DFT results

GeO8Sn3 (space group I-42m) was studied in DFT-PBE, where its crystallographic density Dx equals 6.810 g/cm3, its average nearest-neighbor distance equals 1.955 angstrom, its a-axis lattice constant equals 5.005 angstrom, its c-axis lattice parameter equals 10.84 angstrom and its mean Sn–neighbor distance (4 nearest neighbors) equals 2.087 angstrom.
The (100) surface of LuNi2Ge2 (space group I4/mmm) (4.0 Å film) was studied in DFT (r2SCAN), where its density of states within about 0.2 eV of the Fermi energy equals 0.538 states/eV per atom.
Within revPBE+D3(BJ), In-site Sn (SnIn) (site 2 of 2) in B2InN3 (space group P3m1) (1 out of 8) (remark: doubtful: it includes the strain energy of another functional's geometry) is found to have a ΔE_sub of 0.2 eV.
Within GFN1-xTB (tight binding), CGe2Si3 (space group Cm) is found to have a density of states within about 0.4 eV of the Fermi energy of 0.080 states/eV per atom.
Within PBE0@PBE, a wolframite indium niobate(001) slab (10.4 Å thick film) is found to have an electron affinity (EA) of 3.3 eV.
Within DFT (LDA), the (11-20) surface of InGa2SbAs2 (space group P3m1) (4.3 Å film) is found to have an electron affinity (EA) of 3.9 eV.
A sheet of alpha-GeSe (space group Pnma) (3 layers) was studied in rev-vdW-DF2, where its average nearest-neighbor distance equals 2.568 angstrom, its distance between the outermost atomic planes equals 13.67 angstrom and its average interlayer spacing equals 5.526 angstrom.
Within optB86b-vdW, a neutral missing Hf atom (VHf) in CrHfN3Nb (space group P3m1) (24-atom cell, chemical potentials of the pure elements) (remark: doubtful: it includes the strain energy of another functional's geometry) is found to have a defect formation enthalpy ΔHf of 2.7 eV.